Formula  System  Method  Mean Bader charge before the modification (surface Ag bonded to 1 O of the added atoms) [e]  Mean Bader charge after the modification (surface Ag bonded to 1 O of the added atoms) [e]  Mean length of the intact back bonds to Ag before the modification (surface Ag bonded to 1 O of the added atoms) [Å]  Mean length of the intact back bonds to Ag after the modification (surface Ag bonded to 1 O of the added atoms) [Å]
O-covered Ag(100) at a coverage of 3.0 O atoms/nm², starting from the clean surface  1.33 nm² supercell  r2SCAN+rVV10  -0.02  0.21  2.870  2.881